Calculated properties

O-deficient perovskite BaTiO3 with 1 O-site vacancy and 2 O-site N per 8 f.u., lowest-energy config. found, stress = 0, SG P1, pseudocubic a ≤ b ≤ c, single domain, 0 K, const. strain / DFT (PBEsol) (remark: the same calculation in r2SCAN+rVV10 missed its lab check; seems to include a switch that may be irreversible; the cell is polar, so this may be a frozen ferroelectric's response) / permittivity between fields of ±1 MV/cm (along a): 151 / polarization induced by 1 MV/cm (along a, in the stiffer sense): 10.44 μC/cm² / energy density stored at 1 MV/cm (along a, in the stiffer sense): 4.24 J/cm³ / polarization induced by 1 MV/cm (along a, in the softer sense): 16.15 μC/cm² / energy density stored at 1 MV/cm (along a, in the softer sense): 4.39 J/cm³
anatase-phase TiO2 in which 1 Gd and 1 Ta replace Ti atoms in a cell of 16 formula units, energetically most favorable arrangement found, stress-free cell (P1), referred to ideal anatase axes with a ≤ b, mechanically clamped single-domain response at 0 K / DFT (PBEsol) (remark: the same calculation in r2SCAN+rVV10 missed its lab check; seems to include a switch that may be irreversible; the cell is polar, so this may be a frozen ferroelectric's response) / permittivity between fields of ±1 MV/cm (along b): 86.1 / polarization induced by 1 MV/cm (along b, in the stiffer sense): 5.08 μC/cm² / energy density stored at 1 MV/cm (along b, in the stiffer sense): 2.51 J/cm³ / polarization induced by 1 MV/cm (along b, in the softer sense): 9.99 μC/cm² / energy density stored at 1 MV/cm (along b, in the softer sense): 2.98 J/cm³
perovskite SrHfO3 with 1 Bi and 1 Li both substituting for Sr per 8 formula units, most stable configuration found, fully relaxed, Pm symmetry, pseudocubic a ≤ b ≤ c, clamped single-domain values at 0 K / DFT (PBEsol) (remark: not checked against measurements; seems to include a switch that may be irreversible; the cell is polar, so this may be a frozen ferroelectric's response) / permittivity between fields of ±1 MV/cm (along c): 97.9 / polarization induced by 1 MV/cm (along c): 8.58 μC/cm² / energy density stored at 1 MV/cm (along c): 3.50 J/cm³